compound & symmetry & case & theory & isotropic ¹¹B hyperfine coupling constant [MHz] & A_dip(¹¹B) (A∥ = A_iso + 2A_dip) [MHz] & nuclear quadrupole coupling constant of ¹¹B [MHz] & net spin within the atom's Voronoi cell [electrons] \\
\hline
BN & F-43m & vacancy of B next to a vacancy of N, charge -1, spin 1/2, about Cs symmetry, nucleus: B with 4 N at 1.51 to 1.59 Å, 1.51 Å from the atom with the most spin & PBEsol on HSE06 geometries & -11.0 & 1.86 & 0.51 & -0.002 \\